1. praseodymium oxytelluride (Pr2O2Te) in I4/mmm, no. 139: r2SCAN single-axis rms displacement u_rms (Pr, 298 K) 0.076 Å, single-axis rms displacement u_rms (O, 298 K) 0.083 Å, single-axis rms displacement u_rms (Te, 298 K) 0.104 Å